| compound | space group | experimental value | functional | result |
|---|---|---|---|---|
| PbAgO<sub>2</sub> | P4/mmm, tetragonal | - | PBEsol | minimum optical phonon frequency ω<sub>min</sub> at the Γ point (imaginary modes negative) -119.3 1/cm |
| Ba5SrSe2Te4 | C2/m | - | r2SCAN | average distance from Sr to its 6 nearest neighbors 3.381 Å; average distance from Ba to its 6 nearest neighbors 3.450 Å |
| CuGaS<sub>2</sub> | P6<sub>3</sub>/mmc, hexagonal | CuGaS2 (chalcopyrite, I-42d): band gap 2.4 eV (direct) | WC | computed minimum direct energy gap 0.569 eV |
| ordered Ti<sub>1.5</sub>Hf<sub>0.5</sub>Cu | P4/mmm, tetragonal | - | PBEsol+SOC | computed bandgap 0.00 eV |